At the G₀W₀@HSE06 level, triclinic AgOF (P-1, No. 2) shows a smallest direct QP gap between same-spin bands from one-shot GW on HSE06 of 3.23 eV, an exchange splitting of the conduction band minimum from G0W0 on top of HSE06 of 0.00 eV, a bandgap from single-shot GW on top of HSE06 of 3.00 eV and a VBM spin splitting (G0W0, HSE06 starting point) of 0.00 eV.